Computed values

We ran r2SCAN on HSE06 geometries on F_{O}-V_{Mg} in periclase (MgO) (spin-1/2 center with net charge 0 and nearly C4v symmetry) (remark: HSE06, which gave the structure, may spread the hole too far) and found that its net spin magnetization summed over all F sites is 0.00 electrons, its net spin magnetization summed over all Mg sites is -0.02 electrons and its net spin magnetization summed over all O sites is 1.02 electrons. When an ordered monolayer of the amine C6H7N (R-NH2 → RNH2*, R = phenyl) on unmodified copper (110) (molecules packed at 4.46 per nm², 2 to a cell) is calculated with rev-vdW-DF2 (remark: not checked against measurements; a thicker slab binds a little more weakly), the average reaction energy per adsorbate (uncoated surface and gas as reference, negative = favourable) is -0.97 eV and the area-normalized reaction energy with respect to the uncoated substrate and the vapor (negative values favorable) is -4.3 eV/nm². We ran harmonic transition-state theory on optB88-vdW//rev-vdW-DF2 on the reaction WCp2* + O* → W(Cp)* + cyclo[CH(O)CHCHCHCH]* on W(110) (remark: the same calculation in rev-vdW-DF2 missed its lab check on barriers; an adsorbate's ring lies on the surface, and has nearly left its metal; the saddle is only one stage's, and another may be higher; DFT didn't follow the whole path) and found that its log10 k_fwd (s⁻¹ per site, unit coverages) at 200 °C is -11.4, its log10 k_fwd (s⁻¹ per site, unit coverages) at 300 °C is -7.2 and its log10 k_fwd (s⁻¹ per site, unit coverages) at 400 °C is -4.3. When randomly placed Cl atoms on Si sites in NiSi2 (space group Fm-3m) (12.1 per 100 lattice sites, or 18% of the Si sites) is calculated with LDA on PBEsol geometries (remark: the lattice partly rebuilt itself on relaxing; a cell changed shape, which a film might not allow), the DOS at E_F is 0.31 states/(eV atom). We ran PBE0-D3(BJ)/SMD//B3LYP-D4 on Si-N bond cleavage in Si(NH₂)₂(OH)-NH₂ (silicon nitride cluster model) by HO₂⁻ in water, O-O bond of HO₂⁻ retained (plus 3 explicit H2O, etchant conc. 1 M, proceeding associatively) (remark: this method missed its lab check) and found that its Gibbs free energy of association of the separated reactants into the reactant complex at 25 °C is -3.6 kJ mol⁻¹, its Gibbs free energy of the first transition state (Si-O bond formation) relative to the separated reactants at 25 °C is 39.0 kJ mol⁻¹, its G(first intermediate, adduct) − G(separated reactants) at 25 °C is 20.6 kJ mol⁻¹, its Gibbs free energy of the second transition state (H transfer) relative to the separated reactants at 25 °C is 27.3 kJ mol⁻¹, its Gibbs energy ΔG of the 2nd intermediate (addition complex) relative to the infinitely separated reactants at 25 °C is 7.2 kJ mol⁻¹ and its free energy of the H-transfer transition state TS3 relative to the isolated reactants at 25 °C is 7.7 kJ mol⁻¹. When Bi_{Ge}-C_{Ge} in diamond-cubic Ge (net spin moment: 1 μB for charge 0, 0 μB for charge -1) is calculated with DD-r2SCAN, the mass-weighted structural difference ΔQ = (Σ m_i ΔR_i²)^½ between charge states 0 and -1 is 1.80 amu^½ Å and the maximum atomic displacement between charge states 0 and -1 is 0.25 Å. We ran ωB97X-D3(BJ) on the gas-phase insertion InF3 + SiF2 → In(SiF3)F2 and found that its R_In–F (reacting bond in reactant 1) is 1.92 Å, its MBO(In–F) for the reacting bond in the first reactant is 0.91 and its Hirshfeld stockholder charge of the first reactant's indium atom is 0.99 e. When the elementary step CH₃CH₂OH* + O* ⟶ CH₃CH₂O* + OH* on O-precovered Ru(0001) at 9.8 O per nm² (surface cell area 1.02 nm²) is calculated with rev-vdW-DF2, the d_TS(O-H), breaking bond is 1.31 Å, the r(H···O) of the newly forming bond in the transition structure is 1.14 Å, the rigid-slab imaginary frequency at the first-order saddle point, given as a positive number is 595 cm-1, the net Bader charge of the adsorbate at the transition state is -0.74 e and the change in forward activation energy on including zero-point energy is -0.13 eV. When Ca_{Ga} in monoclinic Ga₂O₃ (charge +1, spin 1, on the Ga site with 6 O at a mean 2.00 Å, about C1 symmetry, nucleus: Ga with 4 O at 1.81 to 1.88 Å, 3.59 Å from the atom with the most spin) is calculated with r2SCAN on HSE06 geometries, the N↑ − N↓ in the atom's Voronoi cell is -0.005 electrons. We ran one-shot HSE06 on r2SCAN+rVV10 orbitals and geometries on an unsupported 8-cation-layer (110) slab cleaved from ferroelectric o-ZrO₂ (Pca21) (c is the polar axis, 3 O exchanged for 2 N, 1× per 37 Å² on each surface) (remark: not checked against measurements; the k-mesh can miss a band edge) and found that its electron affinity averaged over both surfaces is 1.09 eV. We ran transition-state theory on RPBE with PBEsol's prefactor on an isolated Cr adatom at the A step of stepped Pd(111) (square microfacet) (remark: the same calculation in r2SCAN+rVV10 missed its lab check on barriers; the slab's magnetism may be an artefact; the prefactor is assumed, and may be tenfold off) and found that its exchange rate per path for step descent at 25 °C is 4.2e+09 s⁻¹, its exchange rate per path for step descent at 100 °C is 1.5e+10 s⁻¹ and its exchange rate per path for step descent at 250 °C is 6.3e+10 s⁻¹. We ran rev-vdW-DF2 on the band of the O-H stretch of hydrogen-bonded OH bonded to Hf and Si (one mode per cell) at the reacting site before the step O-HfBr3* + H2S → O-HfBr2(SH)* + HBr (earlier: HfBr4 binds at O-H and loses Br as HBr) on alpha-cristobalite SiO₂ (101) surface carrying 4.9 × 10¹⁴ single silanols/cm² (cell area 1.6 nm²) (remark: such values missed their lab check in r2SCAN+rVV10) and found that its harmonic normal-mode frequency is 3368 cm-1.